DFT results

Formula & Space group & Case & Functional & Frequency of the lowest Γ-point optical mode (negative values denote imaginary frequencies) [cm-1] \\
\hline
PNO & I212121 & +2% biaxial strain in the (010) plane, other dimensions held & r2SCAN meta-GGA & 212.4 \\